DFT results

1. hexagonal Y3PtIn3Si2 [P-62m, #189]: DFT (r2SCAN) bulk modulus B0 90 GPa
2. triclinic CoMnS3 [P-1, #2]: DFT (r2SCAN) bulk modulus B0 58 GPa
3. hexagonal CsTmS2 [P6_3/mmc, #194]: r2SCAN+rVV10 bulk modulus B0 50 GPa
4. rhombohedral FeVF6 [R-3, #148]: r2SCAN+U bulk modulus B0 30 GPa
5. cubic HfTaMoRh [F-43m, #216]: DFT (r2SCAN) bulk modulus B0 218 GPa
6. orthorhombic TbSb2 [Cmce, #64]: r2SCAN+rVV10 bulk modulus B0 67 GPa
7. orthorhombic ZnTe2O5 [Pbcn, #60]: DFT (r2SCAN) bulk modulus B0 71 GPa
8. Na7In3Se8 [P-1]: r2SCAN+rVV10 bulk modulus B0 26 GPa